1. SiOCH model surface of methylated a-SiO$_{2}$ (2.8 Si-CH$_{3}$/nm², 1.4 OH/nm²), reaction O-H* + Ru(dmbd)(CO)3 → O-Ru(CO)3(dmbd·H)* (Ru(dmbd)(CO)3 = tricarbonyl(2,3-dimethylbutadiene)ruthenium), 1.45 nm² cell, gas at 10 Pa: transition-state theory on ωB97M-V//r2SCAN+rVV10 (remark: r2SCAN+rVV10 missed its lab check on sticking probabilities; a lower path may exist; one patch of a glass that a learned potential made; the slab may have a lower form) Arrhenius activation energy of the surface reaction starting from the adsorbed state at 250 °C 1.14 eV, lg(k/s⁻¹) for the reaction starting from the adsorbed state, 250 °C 1.1, log10 of the rate constant of the reverse reaction in s⁻¹ at 250 °C 1.6, log₁₀ of the forward reaction rate per surface site (s⁻¹) at 250 °C, back reaction ignored -7.5
2. amorphous Si3N4 with 4.3 NH2 and 4.3 NH per nm², reaction N-H* + Ru(EtCp)2 → N-Ru(EtCp)* + EtCpH (Ru(EtCp)2 = bis(ethylcyclopentadienyl)ruthenium) at a full inhibitor layer of benzotriazole (bound by benzotriazole + NH2* → C6H4N3* + NH3; 3.4 per nm²), less one molecule per cell,, 1.16 nm² cell, gas at 10 Pa: transition-state theory on ωB97M-V//r2SCAN+rVV10 (remark: not checked against measurements; its edge-sharing tetrahedra may be unusually reactive; one patch of a glass that a learned potential made; the slab has a lower form; with estimated vibrations) Arrhenius activation energy of the surface reaction starting from the adsorbed state at 250 °C 3.24 eV, lg(k/s⁻¹) for the reaction starting from the adsorbed state, 250 °C -18.3, log10 of the rate constant of the reverse reaction in s⁻¹ at 250 °C 4.3, E$_{a}$ for desorption of the gaseous product (Arrhenius, 250 °C) 0.73 eV, log10 k in s⁻¹ for the product desorption step at 250 °C 11.4, log10 of the fraction of impinging molecules that react at 250 °C -24.7